## amorphous Hf2Si2O5N2, reaction Si-O + NH3 → Si-NH2 + H-O of one molecule with one Si-O bond, at one 1.61 Å bond picked for a low transition state, with the attacked Si bonded to 3 O and 1 N, and the leaving O to 1 Si and 1 Hf at an angle of 166° to the bond, at the transition state
r²SCAN+rVV10 results
remark: a learned potential made the glass; other bonds change too; the highest of 2 saddles; the attacked bond doesn't fully break; a higher saddle may lie on the way
imaginary frequency (rest of the glass fixed): 177 cm^-1
Si···O separation of the attacked centre and the leaving atom: 1.69 angstrom
Si(attacked)–N(molecule) distance: 2.44 angstrom
d(N_molecule–H_transferred): 3.41 angstrom
distance d(O–H) between the leaving and transferred atoms: 0.99 angstrom

## amorphous Si₄₀O₇₀ (SiOₓ, x = 1.75), reaction Si-Si + NH3 → Si-NH2 + H-Si of one molecule with one Si-Si bond, at one 2.3 Å bond picked for a low product, with the attacked Si bonded to 3 O and 1 Si, and the leaving Si to 3 O and 1 Si at angles of 110°, 110° and 111° to the bond, at the transition state
r²SCAN+rVV10 results
remark: the glass is a bond-switching model; other bonds change too
imaginary frequency (rest of the glass fixed): 1162 cm^-1
interatomic distance between the attacked and leaving silicon atoms: 2.56 angstrom
Si(attacked)–N(molecule) distance: 1.79 angstrom
d(N_molecule–H_transferred): 1.51 angstrom
distance d(Si–H) between the leaving and transferred atoms: 1.79 angstrom

## amorphous La2Si2O7, reaction Si-O + NH3 → Si-NH2 + H-O of one molecule with one Si-O bond, at one 1.62 Å bond picked for a low transition state, with the attacked Si bonded to 4 O, and the leaving O to 1 Si and 2 La at angles of 85° and 125° to the bond, at the transition state
r²SCAN+rVV10 results
remark: a learned potential made the glass; other bonds change too; the highest of 3 saddles; a higher saddle may lie on the way
imaginary frequency (rest of the glass fixed): 116 cm^-1
Si···O separation of the attacked centre and the leaving atom: 1.71 angstrom
Si(attacked)–N(molecule) distance: 2.38 angstrom
d(N_molecule–H_transferred): 2.17 angstrom
distance d(O–H) between the leaving and transferred atoms: 0.98 angstrom

## Nb₂O₅ (amorphous), reaction Nb-O + NH3 → Nb-NH2 + H-O of one molecule with one Nb-O bond, at the saddle point for one 3.39 Å bond chosen for a low-lying saddle, Nb under attack bound to 5 O, departing O bound to 2 Nb at 113° and 134° from the bond
r²SCAN+rVV10 results
remark: a learned potential made the glass; other bonds change too; the attacked bond doesn't fully break
imaginary frequency (rest of the glass fixed): 65 cm^-1
Nb···O separation of the attacked centre and the leaving atom: 3.37 angstrom
Nb(attacked)–N(molecule) distance: 2.13 angstrom
d(N_molecule–H_transferred): 1.63 angstrom
distance d(O–H) between the leaving and transferred atoms: 1.03 angstrom

## amorphous LaAlO3, reaction Al-O + NH3 → Al-NH2 + H-O of one molecule with one Al-O bond, at one 1.78 Å bond picked for a low transition state and for a low product, with the attacked Al bonded to 4 O, and the leaving O to 3 Al and 1 La at angles of 91°, 92° and 175° to the bond, at the transition state
r²SCAN+rVV10 results
remark: a learned potential made the glass; other bonds change too
imaginary frequency (rest of the glass fixed): 298 cm^-1
Al···O separation of the attacked centre and the leaving atom: 2.30 angstrom
Al(attacked)–N(molecule) distance: 1.90 angstrom
d(N_molecule–H_transferred): 1.39 angstrom
distance d(O–H) between the leaving and transferred atoms: 1.12 angstrom

## GeSe (amorphous), reaction Ge-Ge + HF → Ge-F + H-Ge of one molecule with one Ge-Ge bond, at the saddle point for a chosen 2.55 Å Ge–Ge bond whose attacked Ge is bonded to 2 Se and 2 Ge and whose leaving Ge is bonded to 3 Se and 1 Ge at 105°, 115° and 132° to it
r²SCAN+rVV10 results
remark: a learned potential made the glass
imaginary frequency (rest of the glass fixed): 114 cm^-1
interatomic distance between the attacked and leaving germanium atoms: 3.38 angstrom
Ge(attacked)–F(molecule) distance: 2.29 angstrom
d(F_molecule–H_transferred): 1.03 angstrom
distance d(Ge–H) between the leaving and transferred atoms: 1.90 angstrom

## TiSi₂O₆ (amorphous), reaction Ti-O + NH3 → Ti-NH2 + H-O of one molecule with one Ti-O bond, at one 1.82 Å bond picked for a low transition state, with the attacked Ti bonded to 6 O, and the leaving O to 1 Si and 1 Ti at an angle of 140° to the bond, at the transition state
r²SCAN+rVV10 results
remark: a learned potential made the glass; other bonds change too; the attacked bond doesn't fully break
imaginary frequency (rest of the glass fixed): 440 cm^-1
Ti···O separation of the attacked centre and the leaving atom: 2.05 angstrom
Ti(attacked)–N(molecule) distance: 2.28 angstrom
d(N_molecule–H_transferred): 1.51 angstrom
distance d(O–H) between the leaving and transferred atoms: 1.08 angstrom

## amorphous ZnSnO3, reaction Zn-O + H2 → Zn-H + H-O of one molecule with one Zn-O bond, at one 2.07 Å bond picked as typical, with the attacked Zn bonded to 4 O, and the leaving O to 3 Zn and 1 Sn at angles of 80°, 109° and 125° to the bond, at the transition state
r²SCAN+rVV10 results
remark: a learned potential made the glass; other bonds change too; reducing the cations instead may be far more favourable; a higher saddle may lie on the way
imaginary frequency (rest of the glass fixed): 359 cm^-1
Zn···O separation of the attacked centre and the leaving atom: 2.64 angstrom
distance from the molecule-derived attacking H to the attacked Zn site: 1.97 angstrom
r(attacking H···transferred H): 0.90 angstrom
distance d(O–H) between the leaving and transferred atoms: 1.33 angstrom